First-principles data

r2SCAN gives the (010) surface of Ti2Mo2CN (Imm2) (8.4 Å film) a γ_surf of 2.06 J/m2.
MACE-MPA-0 (machine-learned potential) predicts that Zr2TaNb2Fe (C2/m) has an isotropic shear modulus μ (Hill approximation) of 47.73 GPa, a polycrystalline Young's modulus (Hill) of 128.7 GPa, a highest zone-center phonon frequency of the computed cell of 194.2 1/cm, an excess enthalpy over a mechanical mixture of R-3m Zr2Nb3Fe and R-3m Zr2Ta3Fe of 1.383 meV/atom, a νH of 0.348 and a vL (polycrystal) of 4.772 km s⁻¹.
PBEsol gives a neutral tellurium vacancy defect (Vac_Te) (site 3 of 4) in HgCd5Te6 (R3) (24-atom cell, from the pure elements) a ΔEf of 2.15 eV.
HSE06 gives the (11-20) surface plane of GaRhSr2 (R3m) (8.6 Å film) (remark: doubtful) a density of states within about 0.2 eV of the Fermi energy of 0.487 states/eV per atom.
HSE06 predicts that a neutral palladium vacancy defect (Vac_Pd) (next to 2 As and 2 Ge) in Pd4La2Ge3As (P4mm) (30-atom cell) has a density of states within about 0.4 eV of the Fermi energy of 0.384 states/eV per atom.
r2SCAN predicts that a neutral K vacancy in K2P2O5F2 (C2/c) (44-atom cell) has an average displacement of first-nearest-neighbor atoms away from the defect site of 0.121 Å and a largest host-atom relaxation distance of 0.302 Å.
HSE06 gives Mn2Co4AlSn (C2/m) (remark: doubtful) a volume of 14.2 Å³/atom.
PBEsol predicts that the (010) surface plane of ordered In0.5Ga0.5P0.75As0.25 (Cm) (4.0 Å film) has a γ_surf of 0.54 J/m2.
HSE12 predicts that sulfur-site chlorine (Cl_S) in TiS (P-6m2) (1 in 27) has a density of states within about 0.4 eV of the Fermi energy of 0.133 states/eV per atom.
LDA gives a neutral cadmium vacancy defect (Vac_Cd) (site 3 of 3) in Zn3Cd3SSe5 (P3m1) (36-atom cell) (remark: doubtful: the moment doesn't fit the electron count, so bands are partly filled on this k-mesh) a calculated width of the largest electronic gap close to EF of 0.386 eV and a calculated ε(lowest unoccupied) − ε(highest occupied) of 0.000 eV.
r2SCAN predicts that the (110) surface plane of AlNiLaMg (Cmc21) (7.9 Å film) has a density of states within about 0.2 eV of the Fermi energy of 0.693 states/eV per atom.
r2SCAN predicts that the (001) surface of layered perovskite Sr2RuO4 (I4/mmm) (12.7 Å film) has a density of states within about 0.2 eV of the Fermi energy of 0.506 states/eV per atom.
PET-MAD-S 1.6 (machine-learned potential) gives MgYPd (P-62m) a ΔHf of -0.71 eV/atom.
HSE06+D3(BJ) gives a nanosheet of SbP (R3m) (1 layer) a calculated band gap Eg of 2.44 eV.
MGGAC predicts that Ta2TiFe3As3 (Amm2) has a net magnetic moment μ of 0.62 Bohr magnetons per atom.
r2SCAN+SOC gives In4N2PSb (Amm2) a density of states within about 0.4 eV of the Fermi energy of 0.159 states/eV per atom.